{"formula": "NiAs-type PtSn", "sg": "P63/mmc", "case": "-1.5% biaxial strain in the (0001) plane", "xc": "r²SCAN", "remark": "without LO-TO splitting", "top zone-centre optical mode [cm⁻¹]": 183}
{"formula": "full-Heusler TiRu2Si", "xc": "r²SCAN", "remark": "without LO-TO splitting", "top zone-centre optical mode [cm⁻¹]": 302}